Simulation summary

r2SCAN predicts that a Si vacancy near the interface of SiO2 on Si(001) under 1.5% biaxial compression (2.1 Å into the Si from interface 1, at a site bonded to 4 Si, Fermi level at the VBM of Si, against Si) (remark: one site in one model; not converged with the cell's size; not checked against measurements) has a defect formation energy E_f for q = +2 of 2.62 eV.
DD-PBE0 gives a-In-Ga-Zn-O (In:Ga:Zn = 10:1:1) containing an F_i defect (mean over sites, E_F = E_c, versus ½F₂) (remark: a learned potential made the glass; not checked against measurements) an E^f (q = -1) of -3.10 eV.
RPBE//rev-vdW-DF2 gives SiH₃SiH₂ on Si-terminated CoSi₂(111) with 5.4 preadsorbed SiCl per nm² (surface cell area 1.12 nm²) (remark: the same calculation in rev-vdW-DF2 missed its lab check on clean surfaces) a formation energy ΔE_f with respect to gaseous SiH₄ and H₂ of 0.26 eV.
rev-vdW-DF2 predicts that PH₂(ads) on Mo₃Si(110) with Si termination (remark: this method missed its lab check) has a formation energy ΔE_f with respect to gaseous PH₃ and H₂ of -1.08 eV.
HSE06 predicts that one added water molecule (whole or as two hydroxyls) in amorphous In-Ga-Zn oxide (In:Ga:Zn = 1:1:2) (at a site beside a void where it rests at charge 0 as two hydroxyls, with O bonded to Ga at 1.85 Å, Zn at 2.07 Å, and O bonded to Zn at 2.03 Å, In at 2.19 Å, Zn at 2.44 Å, Fermi level at the conduction band minimum, against water vapour) (remark: a learned potential made the glass; not checked against measurements, and a related check on crystals missed; without dispersion; one site in one model) has an E^f (q = 0) of -1.00 eV.
rev-vdW-DF2 predicts that atomic hydrogen on the (111) surface of iridium precovered with 1.2 ethylcyclopentadienyl groups per square nanometer (surface cell area 1.61 nm²) (remark: this method missed its lab check on clean surfaces) has a formation energy referenced to gas-phase H₂ of -0.35 eV.
r2SCAN+rVV10//rev-vdW-DF2 gives CH₃C(C)C(CH₂)CH₂_ads on ruthenium (101̄5) (remark: the same calculation in rev-vdW-DF2 missed its lab check) a formation energy ΔE_f with respect to gaseous CH₄ and H₂ of 3.99 eV.
r2SCAN+rVV10//rev-vdW-DF2 gives CH₃CH₂CH₂C_ads on rhodium (211) (remark: the same calculation in rev-vdW-DF2 missed its lab check; the slab's lower magnetic state isn't used) a formation energy ΔE_f with respect to gaseous CH₄ and H₂ of 2.10 eV.
r2SCAN+rVV10//rev-vdW-DF2 predicts that CH₂CH_ad on the Al₃Sc(111) facet terminated by both Al and Sc and already bearing N adatoms at an areal density of 13.8 nm⁻² (surface cell area 1.16 nm²) (remark: the same calculation in rev-vdW-DF2 missed its lab check on clean surfaces; the surface itself rearranges; the layer rearranges into a higher form than its reference, and a lower one may exist; the layer has a lower arrangement that the search missed; the layer is metastable) has a formation energy ΔE_f with respect to gaseous CH₄ and H₂ of 1.56 eV and an adsorption energy relative to that on the clean surface (positive = destabilized) of -0.63 eV.
HISS predicts that an O vacancy in amorphous In-Ga-Zn oxide (In:Ga:Zn = 2:3:1) (mean over sites, Fermi level at the conduction band minimum, against ½O2) (remark: a learned potential made the glass; not checked against measurements; some of its traps are shallow in r2SCAN, and may ionise in a larger cell) has an E^f (q = 0) of 3.88 eV.
r2SCAN predicts that Cl_O in low-density a-InGaZnO₄ (5.53 g/cm³) (at an O site originally bonded to Zn at 2.07 Å, In at 2.09 Å, In at 2.15 Å, Zn at 2.17 Å, Fermi level at the conduction band minimum, against ½Cl2 and ½O2) (remark: a learned potential made the glass; not checked against measurements; one site in one model; in a larger cell the conduction band may take its electrons) has an E^f (q = -1) of 2.59 eV.
optB88-vdW//rev-vdW-DF2 predicts that additional H adatom on Mo(110) already carrying 9.1 H atoms/nm² (surface cell area 1.75 nm²) (remark: the same calculation in rev-vdW-DF2 missed its lab check on clean surfaces) has a formation energy referenced to gas-phase H₂ of -0.70 eV.
optB88-vdW//rev-vdW-DF2 gives CH₃N(CH)CH₂CH(CH₃)O_ads on nickel (111) (remark: the same calculation in rev-vdW-DF2 missed its lab check) a ΔE_f [CH₄(g)/NH₃(g)/H₂O(g)/H₂(g) reference] of 4.06 eV.
optB88-vdW//rev-vdW-DF2 gives Al(acac)(CH3) adsorbed on Pt(111) (acac: acetylacetonate) (remark: the same calculation in rev-vdW-DF2 missed its lab check) an E_f (vs. Al(s), CH₄(g), H₂O(g), H₂(g)) of 1.24 eV.
r2SCAN+rVV10//rev-vdW-DF2 gives SiCl₂I/C54-TiSi₂(131) (Si/Ti-terminated, axis convention a < b < c) (remark: the same calculation in rev-vdW-DF2 missed its lab check) a ΔE_f [HCl(g)/SiH₄(g)/HI(g)/H₂(g) reference] of -4.74 eV.
RPBE//rev-vdW-DF2 gives Al(CH3CH(CH2)CH3)(CH3CH(CH3)O) adsorbed on Al-terminated Al3Ti(110) (remark: the same calculation in rev-vdW-DF2 missed its lab check) an E_f (vs. Al(s), CH₄(g), H₂O(g), H₂(g)) of 4.31 eV.
HSE06 (relaxed in HSE06) predicts that one F atom replacing one O atom in amorphous Ga-Zn oxide (Ga:Zn atomic ratio 5:1) (O site with O–Ga bonds of 1.81, 1.87 and 1.96 Å before defect formation, ε_F at the CBM, μ = ½E(F₂) and ½E(O₂)) (remark: a learned potential made the glass; not checked against measurements; one site in one model; includes a lasting rearrangement of the glass) has an E^f (q = -1) of -0.01 eV.
RPBE//rev-vdW-DF2 predicts that cyclo[C(CH2CH3)(Si)CHCHCHCH] adsorbed on Ni/Si-terminated NiSi(010) (axes b < a < c) (remark: the same calculation in rev-vdW-DF2 missed its lab check) has a formation energy referenced to gas-phase CH₄, SiH₄ and H₂ of 7.69 eV.
optB88-vdW//rev-vdW-DF2 predicts that surface-bound PCH₃ on aluminum-terminated θ-CuAl₂(001) (remark: the same calculation in rev-vdW-DF2 missed its lab check) has a formation energy referenced to gas-phase CH₄, PH₃ and H₂ of -0.87 eV.
HSE06 predicts that a-In-Ga-Zn-O (In:Ga:Zn = 2:2:1) containing an Cl_i defect (mean over sites, E_F = E_c, versus ½Cl₂) (remark: a learned potential made the glass; not checked against measurements) has an E^f (q = -1) of -0.57 eV.
r2SCAN+rVV10//rev-vdW-DF2 predicts that Zr(MeCp)2 adsorbed on Si-terminated ZrSi2(021) (axes c < a < b) (remark: the same calculation in rev-vdW-DF2 missed its lab check) has a formation energy E_f with respect to solid zirconium and gaseous CH₄ and H₂ of 10.17 eV.
HISS gives interstitial O in amorphous In-Zn-O with an In/Zn atomic ratio of 1/5 (at a site where it rests at charge 0 as a peroxide ion, with O bonded to Zn at 1.99 Å, In at 2.21 Å, and O bonded to Zn at 2.03 Å, In at 2.20 Å, In at 2.47 Å, Fermi level at the conduction band minimum, against ½O2) (remark: a learned potential made the glass; not checked against measurements, and a related check on crystals missed; a single hole may be bound too weakly; one site in one model; includes a lasting rearrangement of the glass) an E^f (q = -1) of 0.10 eV.
r2SCAN+rVV10//rev-vdW-DF2 predicts that Ti(CH3C(CH2)CH3)I3 adsorbed on Al-terminated γ-TiAl(110) (remark: the same calculation in rev-vdW-DF2 missed its lab check; some starts fell apart, so it may be short-lived; the slab's lower magnetic state isn't used) has an E_f (vs. Ti(s), CH₄(g), HI(g), H₂(g)) of -2.39 eV.
HSE06 gives an O vacancy near the interface of amorphous SiO2 on amorphous InGaZnO4 (4.1 Å into the amorphous SiO2 from interface 1, at a site bonded to 2 Si, Fermi level at the VBM of amorphous InGaZnO4, against O2 molecules) (remark: one site in one model; not converged with the cell's size; not checked against measurements) a defect formation energy E_f for q = +2 of -0.48 eV and a defect formation energy E_f for q = +1 of 2.85 eV.
optB88-vdW//rev-vdW-DF2 gives the Al[N(CH₃)₂]3Cl adsorbate on the Al-terminated RuAl(100) slab (remark: the same calculation in rev-vdW-DF2 missed its lab check) a formation energy referenced to solid Al and gas-phase CH₄, NH₃, HCl and H₂ of -0.59 eV.
rev-vdW-DF2 gives atomic nitrogen on the cobalt/silicon-terminated (100) face of CoSi precovered with silicon at 15.4 atoms/nm² (surface cell area 1.17 nm²) (remark: this method missed its lab check on clean surfaces; the surface itself rearranges) a formation energy ΔE_f with respect to gaseous NH₃ and H₂ of -0.52 eV and an adsorption energy relative to that on the clean surface (positive = destabilized) of -1.30 eV.
optB88-vdW//rev-vdW-DF2 gives CH₃NHCH_ads on copper (111) (remark: the same calculation in rev-vdW-DF2 missed its lab check) a formation energy referenced to gas-phase CH₄, NH₃ and H₂ of 2.69 eV.
HSE06 (relaxed in HSE06) predicts that one F atom replacing one O atom in amorphous In-Zn oxide (In:Zn atomic ratio 2:1) (O site with O–In bonds of 2.09, 2.09 and 2.12 Å before defect formation, ε_F at the CBM, μ = ½E(F₂) and ½E(O₂)) (remark: a learned potential made the glass; not checked against measurements; one site in one model) has an E^f (q = +1) of -1.70 eV.
RPBE//rev-vdW-DF2 predicts that Ni(Me-amd) adsorbed on Si-terminated NiSi2(111) (Me-amd: N,N'-dimethylacetamidinate) (remark: the same calculation in rev-vdW-DF2 missed its lab check) has an E_f (vs. Ni(s), CH₄(g), NH₃(g), H₂(g)) of 4.01 eV.
HSE06 gives interstitial O in amorphous In-Ga oxide (In:Ga = 1:2) (at a site where it rests at charge 0 as a peroxide ion, with O bonded to Ga at 1.95 Å, In at 2.20 Å, and O bonded to Ga at 2.02 Å, In at 2.17 Å, Fermi level at the conduction band minimum, against ½O2) (remark: a learned potential made the glass; not checked against measurements, and a related check on crystals missed; one site in one model) an E^f (q = 0) of 0.32 eV and an E^f (q = -2) of -1.74 eV.
RPBE//rev-vdW-DF2 predicts that CH₃CO(ads) on RhAl(110) with Al/Rh termination (remark: the same calculation in rev-vdW-DF2 missed its lab check) has a formation energy referenced to gas-phase CH₄, H₂O and H₂ of 2.39 eV.
HISS predicts that V_O near the Al₂O₃/Al₀.₂₅Ga₀.₇₅N(0001) interface (4.8 Å from the Ga-face Al₀.₂₅Ga₀.₇₅N (0001) interface (interface 1) into the amorphous Al₂O₃, bonded to 3 Al, E_F at the Al₀.₂₅Ga₀.₇₅N VBM, O₂-molecule reservoir) (remark: one site in one model; not checked against measurements) has a defect formation energy E_f for q = +1 of 3.78 eV and a defect formation energy E_f for q = 0 of 6.90 eV.